{"compound": "gas-phase dissociative ionization e⁻ + AsHMe2 → AsHMe + CH3⁺ + 2 e⁻", "method": "r2SCAN-D4//ωB97X-D3(BJ)", "remark": "not checked against measurements", "reaction threshold energy from thermochemistry at 0 K [eV]": 12.63}
{"compound": "the gas-phase reaction NiCl → Ni + Cl", "method": "a collision-limit estimate on ωB97M(2)//PBE0-D3(BJ)", "remark": "not checked against measurements; a ground state's spin is unsure", "upper-bound log10 k(p→∞) at 200 °C, with k in s⁻¹": -29.0, "upper-bound log10 k(p→∞) at 300 °C, with k in s⁻¹": -21.3, "upper-bound log10 k(p→∞) at 400 °C, with k in s⁻¹": -15.9}
{"compound": "isolated neutral Ge–Zr atom pair", "system": "lowest state found, E(AB) − E(A) − E(B)", "method": "scalar-relativistic Hartree-Fock", "remark": "not checked against measurements", "two-body interaction energy at 1.3 Å separation [eV]": 45.35, "two-body interaction energy at 1.4 Å separation [eV]": 30.31, "two-body interaction energy at 1.5 Å separation [eV]": 20.36, "two-body interaction energy at 1.6 Å separation [eV]": 13.43, "two-body interaction energy at 1.8 Å separation [eV]": 5.400, "two-body interaction energy at 2 Å separation [eV]": 1.864}
{"compound": "beta-Si3N4", "space_group": "P63/m", "system": "Ag on Si's site, net spin 2 μB at charge -1 and 1 μB at charge -2", "method": "DD-r2SCAN + one-dimensional multiphonon theory with HSE06 coupling", "remark": "from an extrapolated curve; other routes probably dominate; such values missed their lab check badly, and real capture can be far faster", "hole capture cross section by direct multiphonon emission at 300 K for the defect in charge state -2 [cm²]": 2.5e-20}
{"compound": "O vacancy near the interface of SiO2 on Si0.75Ge0.25(110) at the in-plane lattice constant of Si", "system": "molecular O2 reference state, Fermi level at E_v of Si0.75Ge0.25, site bonded to 2 Si lying 2.6 Å into amorphous SiO2 from interface 2", "method": "HSE06", "remark": "one site in one model; probably a metastable form; not checked against measurements", "defect formation energy in charge state +2 [eV]": 6.34, "defect formation energy in charge state +1 [eV]": 6.96}
{"compound": "the reaction HBr* → Br* + H* on Si-terminated C54-TiSi2(111) precovered with 18.4 Si per nm²", "system": "1.36 nm² cell", "method": "RPBE//rev-vdW-DF2", "remark": "the surface itself rearranges; the layer rearranges into a lower form than its reference; the layer is metastable; a lower path, on which other bonds change too, may exist", "TS energy vs. gas-phase reactant [eV]": 0.01}
{"compound": "adsorbed CH3CN on Al/Co-terminated CoAl(110)", "method": "detailed balance with unit sticking on RPBE//rev-vdW-DF2", "remark": "the same calculation in rev-vdW-DF2 missed its lab check on binding energies", "base-10 logarithm of the desorption rate constant in s⁻¹ at 200 °C": 5.4, "base-10 logarithm of the desorption rate constant in s⁻¹ at 300 °C": 7.4, "base-10 logarithm of the desorption rate constant in s⁻¹ at 400 °C": 8.8}
{"compound": "detachment of CH3C(O)CC(CH3)O from the Ir adatom of Ir(CH3C(O)CC(CH3)O)* on Ir(111), with CH3C(O)CC(CH3)O remaining on the surface", "method": "harmonic transition-state theory on RPBE//rev-vdW-DF2", "log₁₀ of the forward rate constant k_f (s⁻¹) at 200 °C": 5.2, "log₁₀ of the forward rate constant k_f (s⁻¹) at 300 °C": 6.7, "log₁₀ of the forward rate constant k_f (s⁻¹) at 400 °C": 7.8, "log10 of the site-normalized backward rate constant in s⁻¹ at unit coverages, 300 °C": 7.7}
{"compound": "reaction step from Al(CH3)3I* and MoO2I* to Al(CH3)2I* and MoO2(CH3)I* on the Mo(321) facet", "method": "rev-vdW-DF2", "remark": "this method missed its lab check; only an estimate, as no saddle converged; further bonds break past the saddle", "E_a relative to separately adsorbed reactants [eV]": 1.14}
{"compound": "an isolated pair of neutral Li and Pd atoms", "system": "lowest electronic state found, relative to the separate atoms", "method": "scalar-relativistic CCSD(T)", "remark": "not checked against measurements", "two-body interaction energy at 1.4 Å separation [eV]": 2.628, "two-body interaction energy at 1.5 Å separation [eV]": 1.199, "two-body interaction energy at 1.6 Å separation [eV]": 0.223, "two-body interaction energy at 1.8 Å separation [eV]": -0.913}
{"compound": "Al-terminated Al3Ti(110) slab carrying adsorbed Al(N(CH3)2)(CH3)", "method": "rev-vdW-DF2", "remark": "this method missed its lab check", "E_f (vs. Al(s), CH4(g), NH3(g), H2(g)) [eV]": 0.52}
{"compound": "polar orthorhombic (Pca21) HfO2 with Ca on 3.12% of the cation sites and compensating vacancies on 1.56% of the O sites", "system": "epitaxially strained to the (001) plane of the polar phase at -1% biaxial strain, in its own lowest-energy orientation, single Hf31CaO63 SQS", "method": "r2SCAN", "remark": "not checked against measurements", "shortest cell edge in the pseudocubic setting [Å]": 4.983, "intermediate axis length of the pseudocubic unit cell [Å]": 5.111, "length of the longest pseudocubic cell edge [Å]": 5.198}
{"compound": "clean TiN(100)", "system": "MoO2Br2 adsorbed on a full inhibitor layer of acetylacetone (enol) (bound by Hacac → C5H7O2* + ½ H2; 3.4 per nm²), less one molecule per cell,, in-plane cell area 1.78 nm², pressure of the gas 10 Pa", "method": "transition-state theory on r2SCAN+rVV10", "remark": "not checked against measurements; the adsorbed precursor is ionized, so this holds only at about one per cell; with estimated vibrations", "common logarithm of the fraction of sites occupied by the intact molecule at equilibrium at 400 °C, disregarding reactions": -5.2}
{"compound": "CH3NH2* → CH3NH* + H* on the N-terminated ε-TaN(10-11) surface", "method": "rev-vdW-DF2", "remark": "not checked against measurements", "ΔE_rxn (species adsorbed separately) [eV]": -1.13}
{"compound": "gaseous TiCpCl2", "system": "name: dichloro(cyclopentadienyl)titanium", "method": "binary-encounter-Bethe (BEB) theory on Hartree-Fock orbitals with an ωB97M-V threshold", "remark": "not checked against measurements; Hartree-Fock's electronic state may differ from DFT's", "maximum total electron-impact ionization cross section [Å²]": 19.7, "electron energy at the peak of the ionisation cross section [eV]": 74}
{"compound": "gas-phase reaction AlCp3 + H2O → AlCp2(OH) + CpH", "method": "r2SCAN-D4//PBE0-D3(BJ)", "remark": "not checked against measurements", "ΔH_rxn at 298 K [kJ/mol]": -76.6}